[r²SCAN-D4//ωB97X-D3(BJ)] gas-phase protolysis Ru(CH3)Cp(CO)2 + HCOOH → Ru(HCOO)Cp(CO)2 + CH4 (remark: the same calculation in ωB97M-V missed its lab check on activation energies; one step's saddle wasn't found in DFT): transition-state enthalpy at 298 K (relative to the separated reactants, singlet path, step 1 of 2) = 101.4 kJ/mol
[PW6B95-D3(BJ)//ωB97X-D3(BJ)] gas-phase ligand exchange Ru(dmpd)2 + AlCl3 → Ru(dmpd)Cl + Al(dmpd)Cl2, dmpd: 2,4-dimethylpentadienyl (remark: not checked against measurements): transition-state enthalpy at 298 K (relative to the separated reactants, singlet path, step 1 of 2) = -33.6 kJ/mol
[r²SCAN-D4//ωB97X-D3(BJ)] the gas-phase ligand exchange HfI4 + BCl3 → HfClI3 + BCl2I (remark: not checked against measurements): transition-state enthalpy at 298 K (relative to the separated reactants, singlet path, step 1 of 2) = 19.5 kJ/mol
[ωB97M-V//ωB97X-D3(BJ)] gas-phase reaction CoCp(CO)2 + SiF(OSiH3)3 → CoF(CO)2 + Si(OSiH3)3(cyclo[CHCHCHCHCH]), second reactant: a molecular model of a fluoride; surface modeled: silica (remark: not checked against measurements; another of the model's groups binds in the highest saddle, which may lie too low): transition-state enthalpy at 298 K (relative to the separated reactants, singlet path, step 1 of 2) = 189.9 kJ/mol
[ωB97M-V//ωB97X-D3(BJ)] silylation channel of the gas-phase Pt(CH3)2(CO)2 + Si2H6 reaction leading to Pt(SiH3)(CH3)(CO)2 + SiH3CH3 (remark: not checked against measurements; a far lower saddle may exist): transition-state enthalpy at 298 K (relative to the separated reactants, singlet path, step 1 of 2) = 82.5 kJ/mol
[r²SCAN-D4//ωB97X-D3(BJ)] gas-phase GeH4 activation by RhCl3 through oxidative addition to yield RhH(GeH3)Cl3 (remark: the same calculation in ωB97M-V missed its lab check on activation energies; a ground state's spin is unsure; part of the path wasn't followed, so the barrier may be higher): transition-state enthalpy at 298 K (relative to the separated reactants, singlet path) = -50.8 kJ/mol
[CCSD(T)//ωB97X-D3(BJ)] gas-phase CH4 activation by Ru(CH2CHCHCH2)(CO)2 through oxidative addition to yield RuH(CH2CHCHCH2)(CH3)(CO)2 (remark: the same calculation in ωB97M-V missed its lab check on activation energies; its basis overbinds saddles with such heavy atoms, so the barrier is probably too low): transition-state enthalpy at 298 K (relative to the separated reactants, singlet path, step 2 of 2) = 49.0 kJ/mol
[PW6B95-D3(BJ)//ωB97X-D3(BJ)] gas-phase protolysis Ti(N(CH3)2)3Cp + HI → Ti(N(CH3)2)2CpI + HN(CH3)2 (remark: the same calculation in ωB97M-V missed its lab check on activation energies): transition-state enthalpy at 298 K (relative to the separated reactants, singlet path, step 2 of 2) = -106.2 kJ/mol
[PBE0-D3(BJ)//ωB97X-D3(BJ)] gas-phase ligand exchange MoO2I2 + Al(N(CH3)2)3 → MoO2(N(CH3)2)I + Al(N(CH3)2)2I (remark: not checked against measurements): transition-state enthalpy at 298 K (relative to the separated reactants, singlet path, step 1 of 2) = -47.5 kJ/mol
[ωB97M-V//ωB97X-D3(BJ)] gas-phase ligand exchange Ta((CH3)3CN)(N(CH3)2)3 + SiH2Cl2 → Ta((CH3)3CN)(N(CH3)2)2Cl + SiH2ClN(CH3)2 (remark: not checked against measurements): transition-state enthalpy at 298 K (relative to the separated reactants, singlet path, step 1 of 2) = -20.9 kJ/mol
[PBE0-D3(BJ)//ωB97X-D3(BJ)] vapor-phase reaction CpNi(allyl) + BCl3 ⟶ CpNiCl + BCl2CH2CHCH2 (remark: not checked against measurements; spin-contaminated): transition-state enthalpy at 298 K (relative to the separated reactants, singlet path, step 1 of 2) = 27.1 kJ/mol
[PBE0-D3(BJ)//ωB97X-D3(BJ)] gas-phase protolysis Pt(CH3)2(cod) + PH3 → Pt(CH3)(PH2)(cod) + CH4, cod: 1,5-cyclooctadiene (remark: the same calculation in ωB97M-V missed its lab check on activation energies): transition-state enthalpy at 298 K (relative to the separated reactants, singlet path, step 2 of 2) = 90.6 kJ/mol
[r²SCAN-D4//ωB97X-D3(BJ)] gas-phase ligand exchange Rh(hfac)(CO)2 + Si2H6 → RhH(CO)2 + CF3C(O)CHC(CF3)OSiH2SiH3, hfac: hexafluoroacetylacetonate (remark: not checked against measurements): transition-state enthalpy at 298 K (relative to the separated reactants, singlet path, step 2 of 2) = 114.5 kJ/mol
[ωB97M-V//ωB97X-D3(BJ) (ωB97X-V for some structures)] gas-phase ligand exchange Mo((CH3)3CN)2(N(CH3)2)2 + AlH3 → MoH((CH3)3CN)2(N(CH3)2) + AlH2(N(CH3)2) (remark: not checked against measurements): transition-state enthalpy at 298 K (relative to the separated reactants, singlet path, step 2 of 2) = -116.0 kJ/mol
[ωB97M-V//ωB97X-D3(BJ)] gas-phase ligand exchange MoHCp(CO)3 + AlCl3 → MoHCl(CO)3 + AlCpCl2 (remark: not checked against measurements): transition-state enthalpy at 298 K (relative to the separated reactants, singlet path, step 1 of 2) = 69.8 kJ/mol
[PBE0-D3(BJ)//ωB97X-D3(BJ)] gas-phase oxidative addition Rh(MeCp) + CH4 → RhH(MeCp)(CH3) (remark: the same calculation in ωB97M-V missed its lab check on activation energies; DFT didn't confirm the whole path): transition-state enthalpy at 298 K (relative to the separated reactants, triplet path, step 2 of 2) = 11.2 kJ/mol
[ωB97M-V//ωB97X-D3(BJ)] metathesis reaction BBr3 + Al(CH3)2Cl → BBr2Cl + Al(CH3)2Br in the gas phase (remark: not checked against measurements): transition-state enthalpy at 298 K (relative to the separated reactants, singlet path, step 2 of 2) = -29.8 kJ/mol
[PBE0-D3(BJ)//ωB97X-D3(BJ)] gas-phase protolysis Sc(acac)3 + HI → Sc(acac)2I + Hacac, Hacac: acetylacetone (enol), acac: acetylacetonate (remark: the same calculation in ωB97M-V missed its lab check on activation energies): transition-state enthalpy at 298 K (relative to the separated reactants, singlet path, step 1 of 2) = -32.9 kJ/mol
[PBE0-D3(BJ)//ωB97X-D3(BJ)] metathesis reaction WOF4 + BCl3 → WOClF3 + BCl2F in the gas phase (remark: not checked against measurements): transition-state enthalpy at 298 K (relative to the separated reactants, singlet path, step 1 of 2) = 6.3 kJ/mol
[r²SCAN-D4//ωB97X-D3(BJ)] gas-phase reaction Ti(N(CH3)2)4 + Si(NH2)4 → Ti(N(CH3)2)3(NH2) + Si(NH2)3(N(CH3)2), second reactant: a molecular model of an amino group; surface modeled: silicon nitride (remark: not checked against measurements; DFT didn't confirm the whole path; a lower saddle may exist): transition-state enthalpy at 298 K (relative to the separated reactants, singlet path, step 2 of 2) = 41.6 kJ/mol
[ωB97M-V//ωB97X-D3(BJ)] the gas-phase ligand exchange PtF6 + SiH2I2 → PtF5I + SiH2FI (remark: not checked against measurements; DFT didn't confirm the whole path; strong spin-orbit coupling is left out): transition-state enthalpy at 298 K (relative to the separated reactants, triplet path, step 2 of 2) = -229.2 kJ/mol
[r²SCAN-D4//ωB97X-D3(BJ)] gas-phase reaction Hf(CH3)2Cp2 + HOSiH2OSiH2OH → Hf(OSiH2OSiH2OH)(CH3)2Cp + CpH, path: direct proton transfer from the second OH; second reactant: a molecular model of a pair of neighbouring silanols; surface modeled: silica (remark: not checked against measurements; part of the path wasn't followed, so the barrier may be higher): transition-state enthalpy at 298 K (relative to the separated reactants, singlet path, step 1 of 2) = 27.2 kJ/mol
[PW6B95-D3(BJ)//ωB97X-D3(BJ)] gas-phase reaction Hf(N(CH3)2)3Cp + Si(NH2)4 → Hf(N(CH3)2)2(NH2)Cp + Si(NH2)3(N(CH3)2), second reactant: a molecular model of an amino group; surface modeled: silicon nitride (remark: not checked against measurements; DFT didn't confirm the whole path): transition-state enthalpy at 298 K (relative to the separated reactants, singlet path, step 1 of 2) = -14.8 kJ/mol
[PBE0-D3(BJ)//ωB97X-D3(BJ)] metathesis reaction TaI5 + BCl3 → TaClI4 + BCl2I in the gas phase (remark: not checked against measurements): transition-state enthalpy at 298 K (relative to the separated reactants, singlet path, step 1 of 2) = -0.8 kJ/mol
[PBE0-D3(BJ)//ωB97X-D3(BJ) (ωB97X-V for some structures)] the gas-phase ligand exchange WBr5 + Al(CH3)3 → W(CH3)Br4 + Al(CH3)2Br (remark: not checked against measurements; part of the path wasn't followed, so the barrier may be higher; strong spin-orbit coupling is left out): transition-state enthalpy at 298 K (relative to the separated reactants, doublet path) = -37.4 kJ/mol
[r²SCAN-D4//ωB97X-D3(BJ)] vapor-phase conversion of Ni(CH2CHCH2)2 and SiH3N(CH3)2 into Ni(CH2CHCH2)(N(CH3)2) and SiH3CH2CHCH2 via exchange of ligands (remark: not checked against measurements): transition-state enthalpy at 298 K (relative to the separated reactants, singlet path, step 1 of 2) = 115.7 kJ/mol
[r²SCAN-D4//ωB97X-D3(BJ)] gas-phase ligand exchange Pt(MeCp)(CH3)3 + Al(C2H5)3 → Pt(C2H5)(MeCp)(CH3)2 + Al(C2H5)2(CH3) (remark: not checked against measurements; a lower saddle may exist): transition-state enthalpy at 298 K (relative to the separated reactants, singlet path, step 2 of 2) = 49.6 kJ/mol
[PBE0-D3(BJ)//ωB97X-D3(BJ)] formation of Ta(GeH2CH3)(CH3)2Cl2 from Ta(CH3)3Cl2 and GeH2 via gas-phase insertion (remark: the same calculation in ωB97M-V missed its lab check on activation energies; part of the path wasn't followed, so the barrier may be higher): transition-state enthalpy at 298 K (relative to the separated reactants, singlet path) = -18.8 kJ/mol
[ωB97M-V//ωB97X-D3(BJ)] gas-phase oxygen transfer Cu(acac) + N2O → CuO(acac) + N2, acac: acetylacetonate (remark: this method missed its lab check on activation energies; a far lower saddle may exist): transition-state enthalpy at 298 K (relative to the separated reactants, triplet path, step 1 of 2) = 129.7 kJ/mol
[PBE0-D3(BJ)//ωB97X-D3(BJ)] gas-phase ligand exchange PtH(CH3)(cod) + SiH4 → PtH2(cod) + SiH3CH3, cod: 1,5-cyclooctadiene (remark: not checked against measurements): transition-state enthalpy at 298 K (relative to the separated reactants, singlet path, step 2 of 2) = 71.5 kJ/mol
[r²SCAN-D4//ωB97X-D3(BJ)] gas-phase ligand exchange BBr3 + Al(N(CH3)2)3 → BBr2N(CH3)2 + Al(N(CH3)2)2Br (remark: not checked against measurements): transition-state enthalpy at 298 K (relative to the separated reactants, singlet path, step 2 of 2) = -172.7 kJ/mol
[PBE0-D3(BJ)//ωB97X-D3(BJ)] gas-phase protolysis Pt(MeCp)(CH3)2Cl + HCl → Pt(MeCp)(CH3)Cl2 + CH4 (remark: the same calculation in ωB97M-V missed its lab check on activation energies): transition-state enthalpy at 298 K (relative to the separated reactants, singlet path, step 2 of 2) = 122.2 kJ/mol